DFT-LDA predicts that F6K2PbSn in Pm, monoclinic (remark: doubtful: the cell and its end members may not have kept one structure) has a mixing enthalpy with respect to P21/m KSnF3 and P21/m KPbF3 of 1.396 meV per atom.